Calculated properties

* HfO2-Al2O3-SiO2 glass (molar ratio 66.3:16.3:17.4): r2SCAN meta-GGA (remark: a learned potential made the glass) static dielectric constant 12.827
* amorphous Si60Ba29Zr11 oxynitride with 19% N: r2SCAN meta-GGA (remark: a learned potential made the glass) static dielectric constant 10.431
* SiO2-MgO-Al2O3 glass (molar ratio 75.3:21.6:3.1): r2SCAN meta-GGA (remark: a learned potential made the glass) static dielectric constant 5.321
* amorphous Si51Al49 oxynitride with 51% N: r2SCAN meta-GGA (remark: a learned potential made the glass) static dielectric constant 8.073
* La2O3-Lu2O3-HfO2 glass (molar ratio 53.6:28.2:18.2): r2SCAN meta-GGA (remark: a learned potential made the glass) static dielectric constant 22.316
* amorphous Ti43Sr23Mg20Hf14 oxide: r2SCAN meta-GGA (remark: a learned potential made the glass) static dielectric constant 16.513
* In2O3-SnO2-Al2O3 glass (molar ratio 40.2:48.5:11.4): r2SCAN meta-GGA (remark: a learned potential made the glass) static dielectric constant 14.409
* HfO2-TiO2-Ta2O5-MgO glass (molar ratio 77.1:12.5:4.2:6.2): r2SCAN meta-GGA (remark: a learned potential made the glass) static dielectric constant 20.309
* amorphous Hf31Y26Al24La19 oxide: r2SCAN meta-GGA (remark: a learned potential made the glass) static dielectric constant 16.963
* Si0.59C0.3H0.11 glass (ρ = 2.535 g/cm³): r2SCAN meta-GGA (remark: a learned potential made the glass) static dielectric constant 14.949
* amorphous Sn48Zn34W18 oxide: r2SCAN meta-GGA (remark: a learned potential made the glass) static dielectric constant 13.696
* Hf0.57Zr0.43O2 glass: r2SCAN meta-GGA (remark: a learned potential made the glass) static dielectric constant 22.416
* HfO2-La2O3-Al2O3-Y2O3 glass (molar ratio 47.3:22.1:20.6:9.9): r2SCAN meta-GGA (remark: a learned potential made the glass) static dielectric constant 18.212
* amorphous Hf67Zr33 oxide: r2SCAN meta-GGA (remark: a learned potential made the glass) static dielectric constant 19.959
* HfO2-Y2O3-Lu2O3 glass (molar ratio 80.2:13.2:6.6): r2SCAN meta-GGA (remark: a learned potential made the glass) static dielectric constant 18.219
* Al0.6Zr0.33Si0.07O0.85N0.57 glass: r2SCAN meta-GGA (remark: a learned potential made the glass) static dielectric constant 14.551
* amorphous Al66Hf34 oxide: r2SCAN meta-GGA (remark: a learned potential made the glass) static dielectric constant 12.771
* Al2O3-Ta2O5-ZrO2-Sc2O3 glass (molar ratio 62.7:11.8:18.2:7.3): r2SCAN meta-GGA (remark: a learned potential made the glass) static dielectric constant 13.025
* As37Ge32Te31 glass: r2SCAN meta-GGA (remark: a learned potential made the glass) static dielectric constant 21.675
* Si0.88La0.12O0.55N0.93 glass: r2SCAN meta-GGA (remark: a learned potential made the glass) static dielectric constant 9.290
* Si0.46N0.26H0.28 glass (ρ = 2.117 g/cm³): r2SCAN meta-GGA (remark: a learned potential made the glass) static dielectric constant 8.284
* Se88Sb7Ge5 glass: r2SCAN meta-GGA (remark: a learned potential made the glass) static dielectric constant 11.079
* amorphous In54Sn46 oxide: r2SCAN meta-GGA (remark: a learned potential made the glass) static dielectric constant 16.424
* ZnO-SnO2-Ga2O3 glass (molar ratio 59.5:32.4:8.1): r2SCAN meta-GGA (remark: a learned potential made the glass) static dielectric constant 13.818
* Ge25Se75 glass: r2SCAN meta-GGA (remark: a learned potential made the glass) static dielectric constant 8.148
* Ga2O3-doped SnO2 glass (13.6 mol% Ga2O3): r2SCAN meta-GGA (remark: a learned potential made the glass) static dielectric constant 14.187
* amorphous Si39Al37B24 oxynitride with 50% N: r2SCAN meta-GGA (remark: a learned potential made the glass) static dielectric constant 7.308
* Ge49Se29Te17S5 glass: r2SCAN meta-GGA (remark: a learned potential made the glass) static dielectric constant 23.680
* In0.4Ga0.32Zn0.28O1.36 glass: r2SCAN meta-GGA (remark: a learned potential made the glass) static dielectric constant 14.091
* TiO2-Bi2O3-SiO2-TeO2 glass (molar ratio 15.7:4.7:5.2:74.3): r2SCAN meta-GGA (remark: a learned potential made the glass) static dielectric constant 22.619
* Al2O3-TiO2-SrO-HfO2 glass (molar ratio 42.9:28.6:18.6:10): r2SCAN meta-GGA (remark: a learned potential made the glass) static dielectric constant 12.602
* GeO2-TiO2 glass (44 mol% TiO2, balance GeO2): r2SCAN meta-GGA (remark: a learned potential made the glass) static dielectric constant 10.857